compound & symmetry & system & functional & remark & result \\
\hline
Ti$_2$CoSe$_4$ & C2/m & (1 1 0) slab, thickness t = 10.0 Å & vdW-DF-cx & - & density of states within about 0.2 eV of the Fermi level 0.590 states/eV per atom; spin polarisation near the Fermi level -18.39 %; largest spin moment on one atom 0.766 μB \\
Al$_3$AgSc$_3$Ge$_2$ & P$\bar{6}$2m & - & BLYP & - & density of states within about 0.2 eV of the Fermi level 0.575 states/eV per atom \\
Ag$_2$La$_2$O$_5$ & C2/m & (1 0 0) slab, thickness t = 18.4 Å & HSE & - & density of states within about 0.2 eV of the Fermi level 0.204 states/eV per atom \\
Ag$_2$Ca$_3$ & P4/mbm & - & r²SCAN+SOC & - & density of states within about 0.2 eV of the Fermi level 0.733 states/eV per atom \\
Ni$_2$PtFe$_6$ & C2/m & (1 0 0) slab, thickness t = 10.5 Å & r²SCAN & - & density of states within about 0.2 eV of the Fermi level 0.677 states/eV per atom; spin polarisation near the Fermi level -57.99 %; largest spin moment on one atom 3.219 μB \\
Au$_2$InSb & Pmmn & (1 0 0) slab, thickness t = 4.4 Å & LDA & - & density of states within about 0.2 eV of the Fermi level 0.759 states/eV per atom \\
Zn$_2$IrMg$_2$ & C2/c & (0 0 1) slab, thickness t = 13.2 Å & rMS-RPBEl & - & density of states within about 0.2 eV of the Fermi level 0.258 states/eV per atom \\
Al$_3$NbTi$_2$ & Cmmm & (0 1 0) slab, thickness t = 11.9 Å & MS-PBEl & - & density of states within about 0.2 eV of the Fermi level 0.707 states/eV per atom \\
Pd$_4$PtRh & - & film, in (001) orientation,, ~13 Å thick, indexed on the ordered crystal's axes, outermost Pd replaced by Ni & HSE12s & - & density of states within about 0.2 eV of the Fermi level 0.447 states/eV per atom; spin polarisation near the Fermi level -54.81 %; largest spin moment on one atom 1.819 μB \\
Pd$_5$Pt & C2/m & - & GGA-PBEsol & - & density of states within about 0.2 eV of the Fermi level 2.084 states/eV per atom \\
CaHf2Ir2 & I4/mmm & (100) surface, 8.8 Å film & EV93 & - & density of states within about 0.2 eV of the Fermi level 0.821 states/eV per atom \\
Sn$_4$Au$_2$Ni & C2/m & (0 0 1) slab, thickness t = 11.5 Å & HSE & - & density of states within about 0.2 eV of the Fermi level 0.341 states/eV per atom \\
MoRhCo2 & P3m1 & (11-20) surface, 6.6 Å film & r²SCAN & - & density of states within about 0.2 eV of the Fermi level 0.982 states/eV per atom; spin polarisation near the Fermi level -31.13 %; largest spin moment on one atom 2.171 μB \\
WP$_2$ & C2/m & (1 1 0) slab, thickness t = 8.7 Å & r²SCAN+SOC & - & density of states within about 0.2 eV of the Fermi level 0.438 states/eV per atom \\
Sr2Ga3 & Cmcm & - & GGA-PBEsol & - & density of states within about 0.2 eV of the Fermi level 0.563 states/eV per atom; shear modulus (Hill average) 27.62 GPa; Young's modulus (Hill average) 67.09 GPa; Poisson's ratio (Hill average) 0.215; longitudinal speed of sound in a polycrystal 4.014 km/s; transverse speed of sound in a polycrystal 2.420 km/s \\
Bi$_2$AsTe & R$\bar{3}$m & (10$\bar{1}$0) slab, thickness t = 6.5 Å & HSE & doubtful & density of states within about 0.2 eV of the Fermi level 0.365 states/eV per atom \\
Ta6RhPt5 & Immm & (001) surface, 17.8 Å film & HISS & - & density of states within about 0.2 eV of the Fermi level 0.478 states/eV per atom \\
Mn$_3$MoTi$_2$ & - & film, in (110) orientation,, ca. 8 Å thick, outermost manganese exchanged for cobalt & HISS & - & density of states within about 0.2 eV of the Fermi level 0.443 states/eV per atom \\
MgIr2Zn6 & - & (11-20) film, about 7 Å thick ({10-10} on the underlying hexagonal axes) & HSE & doubtful & density of states within about 0.2 eV of the Fermi level 0.257 states/eV per atom \\
Al$_3$Cu$_2$CoZrSc$_2$ & Amm2 & (0 1 0) slab, thickness t = 5.7 Å & HSE & - & density of states within about 0.2 eV of the Fermi level 0.603 states/eV per atom \\
Al$_3$IrCa$_3$Si$_2$ & P$\bar{6}$2m & (10$\bar{1}$0) slab, thickness t = 11.8 Å & r²SCAN & - & density of states within about 0.2 eV of the Fermi level 0.569 states/eV per atom \\
Sn$_3$Ni$_2$ & P6$_3$/mmc & (0001) slab, thickness t = 18.5 Å & HSE & - & density of states within about 0.2 eV of the Fermi level 0.352 states/eV per atom \\
Sc6CN2 & C2/m & (100) surface, 6.9 Å film & r²SCAN & - & density of states within about 0.2 eV of the Fermi level 0.818 states/eV per atom \\
Ru$_3$Nb$_2$Ti & P$\bar{3}$m1 & (11$\bar{2}$0) slab, thickness t = 8.8 Å & HSEsol & doubtful & density of states within about 0.2 eV of the Fermi level 0.448 states/eV per atom \\
SrNiGe2 & R-3m & (11-20) surface, 8.0 Å film & LDA & - & density of states within about 0.2 eV of the Fermi level 0.598 states/eV per atom \\
IrRhZnAl & F-43m & (110) surface, 6.3 Å film & GGA-PBEsol & doubtful & density of states within about 0.2 eV of the Fermi level 0.590 states/eV per atom \\
SnIn$_4$Te$_5$ & I4/mmm & (1 1 0) slab, thickness t = 12.4 Å & HSE & - & density of states within about 0.2 eV of the Fermi level 0.388 states/eV per atom \\
Pd$_2$Ca$_3$As$_4$ & C2/m & - & optB88-vdW & - & density of states within about 0.2 eV of the Fermi level 0.333 states/eV per atom \\
NbTa$_2$P$_3$ & R32 & (10$\bar{1}$0) slab, thickness t = 9.9 Å & GGA-PBEsol & doubtful: the average over energy may be far from the value at the Fermi level itself, and can even change the other way & density of states within about 0.2 eV of the Fermi level 0.495 states/eV per atom \\
Co$_5$Mo & P$\bar{6}$2m & - & HSEsol & - & density of states within about 0.2 eV of the Fermi level 0.496 states/eV per atom; spin polarisation near the Fermi level -2.40 %; largest spin moment on one atom 1.958 μB \\
Ni$_3$Nb & P6$_3$/mmc & (0001) slab, thickness t = 6.4 Å & GGA-PBEsol & - & density of states within about 0.2 eV of the Fermi level 0.744 states/eV per atom \\
B11 TiAg & P4/nmm & (101) surface, 10.8 Å film & LDA & doubtful & density of states within about 0.2 eV of the Fermi level 0.801 states/eV per atom \\